formula, space group, case, functional, remark, result
rhombohedral Na2AgScCl6, "R-3, #148", -, r²SCAN+D3(BJ)-ATM, -, mean electronic relative permittivity 3.176; long-wavelength refractive index (mean over directions) 1.782; birefringence (extraordinary less ordinary index) 0.029
tetragonal PbCdSn2Sb4, "I-4, #82", -, PET-OMat-S (machine-learned potential), -, elastic constant C11 40.86 GPa; elastic constant C12 30.36 GPa; elastic constant C13 27.91 GPa; elastic constant C33 39.30 GPa; elastic constant C44 -0.83 GPa
orthorhombic ordered Mg0.5Zn0.5S, "Pmc2_1, #26", -, HSE06, -, volume 21.3 Å³/atom
tetragonal Ba3Hf2O7, "I4/mmm, #139", +0.75% biaxial strain in the (100) plane, GW (G0W0 from r²SCAN), -, calculated band gap 5.02 eV
tetragonal NaCuC2, "P4/mmm, #123", +2% biaxial strain in the (110) plane, HSE06, -, calculated smallest direct gap 2.317 eV
hexagonal SnFe3Ge2, "P6/mmm, #191", -0.5% uniaxial strain along [11-20], r2SCAN, -, magnetic moment 1.10 μB/atom
monoclinic SrGeNb2O8, "C2/m, #12", -2% biaxial strain in the (001) plane, PBEsol, -, volume 14.6 Å³/atom
rhombohedral SnCd3SSe3, "R3m, #160", -, LDA, -, density of states within about 0.2 eV of the Fermi level 0.136 states/eV per atom
AgPtCuAl, Pmmm, -, r2SCAN, without LO-TO splitting, highest zone-center phonon 246 cm-1
rhombohedral CoNi2Ag, "R-3m, #166", -, PBEsol+SOC, -, "density of states within about 0.2 eV of the Fermi level 1.240 states/eV per atom; largest spin moment on one atom 1.755 μB; largest orbital moment on one atom, in size 0.101 μB"
rhombohedral Ba2AgAs, "R-3m, #166", -, PBEsol, doubtful, static dielectric constant 18.6
monoclinic Mg2ZnCd3Se2Te4, "C2, #5", -, PBEsol, doubtful, static dielectric constant 10.2
monoclinic SnTiO3, "P2_1/m, #11", +1.2% biaxial strain in the (010) plane, r²SCAN+rVV10, -, lowest optical phonon at the zone centre (negative if imaginary) 55.77 cm⁻¹
IrGa2, Fm-3m, -, HSE06, -, density of states within about 0.2 eV of the Fermi level 0.352 states/eV per atom; mean Fermi velocity 10.84 10⁵ m/s
tetragonal WPd3Cu2, "P4/mmm, #123", -, r²SCAN+SOC, -, formation energy -0.05 eV/atom
MgZn3SSe3, P3m1, -, HSE06, -, calculated band gap 2.74 eV
Hf3ZrPd2, P4mm, -, WC, doubtful: the result may owe much to the strain of another method's geometry, density of states within about 0.2 eV of the Fermi level 0.693 states/eV per atom
rhombohedral ordered Cd0.75Zn0.25S0.25Te0.75, "R3m, #160", -3% biaxial strain in the (11-20) plane, PET-OMat-S+D3(BJ) (machine-learned potential), without LO-TO splitting, highest zone-center phonon 278 cm-1
trigonal Ca2Cu3, "P-3m1, #164", -, HSE06, -, bulk modulus 33 GPa
tetragonal CuMg2AlS4, "I-42m, #121", -, r2SCAN, -, electron effective mass 0.25 m_e
rhombohedral Sr2AsCl, "R-3m, #166", -, WC, -, calculated band gap 1.23 eV
cubic MgY3O, "Pm-3m, #221", -, rev-vdW-DF2, -, density of states within about 0.2 eV of the Fermi level 0.611 states/eV per atom
ZrSn3S8, R-3m, -, rVV10, -, elastic constant C33 34.25 GPa; elastic constant C44 8.01 GPa; Poisson's ratio (Hill average) 0.278
Ti2Co2Ag, Immm, -, PBEsol, without LO-TO splitting, highest zone-center phonon 311 cm-1
hexagonal Ca2SrBr6, "P-62m, #189", -, r²SCAN+SOC, -, formation energy -2.38 eV/atom
tetragonal HfNb2Mo, "P4/mmm, #123", +1.5% shear strain between [001] and [100], HSE06, -, density of states within about 0.2 eV of the Fermi level 0.931 states/eV per atom; mean Fermi velocity 4.712 10⁵ m/s; energy relative to the unstrained cell 0.221 meV/atom; shear stress 0.141 GPa
Ni3AgAu2In6, R-3, "+4.5% biaxial strain in the (0001) plane, other dimensions held", HSE06, -, calculated band gap 0.00 eV
tetragonal KInS2, "I-4m2, #119", -, PBEsol, -, elastic Debye temperature 233.3 K
tetragonal TaVRu2, "P4/mmm, #123", on the lattice of ZrVRu2, r2SCAN, -, lowest optical phonon at the zone centre (negative if imaginary) 97.72 cm⁻¹
rhombohedral InGa2BP4, "R3m, #160", -0.5% biaxial strain in the (0001) plane, GFN1-xTB (tight binding), -, volume 20.5 Å³/atom
monoclinic SOCl2, "P2_1/m, #11", at 4 GPa, TASK, -, calculated band gap 3.55 eV
tetragonal ordered Cd0.5Zn0.5SnAs2, "I-4, #82", -, rSCAN, doubtful: it includes the strain energy of another functional's geometry, formation energy -0.23 eV/atom